First-principles data

crystal & system & method & remark & d(N–H) at the transition state for the bond being cleaved [Å] & modulus of the imaginary harmonic frequency of the transition structure on a rigid slab [cm⁻¹] & net Bader charge of the adsorbate at the transition state [e] & ΔZPE‡ (forward) [eV] \\
\hline
the reaction CH3NH* → CH3N* + H* on Al-terminated D023-ZrAl3(110) & - & rev-vdW-DF2 & - & 1.46 & 1245 & -1.45 & -0.20 \\
the reaction CH3C(C)NH2* → CH3C(C)NH* + H* on Pt(111) & - & rev-vdW-DF2 & - & 2.44 & 461 & -0.07 & -0.19 \\
the reaction Hf(N(CH3)2)4(NH3)* → Hf(N(CH3)2)4(NH2)* + H* on Hf/N-terminated HfN(100) & - & rev-vdW-DF2 & further bonds break past the saddle & 1.53 & 873 & -1.03 & -0.24 \\
elementary step N$_2$H$_4$(ad) → NH$_2$NH(ad) + H(ad) on acac-modified Ir(111) (ligand density 3.1 nm⁻²) & 1.61 nm² cell, acac: acetylacetonate & rev-vdW-DF2 & the layer has a lower arrangement that the search missed; the barrier may be too high, as the path starts above the reactants' lowest state; the search may have missed a lower arrangement of the layer & 1.40 & 1208 & 0.06 & -0.23 \\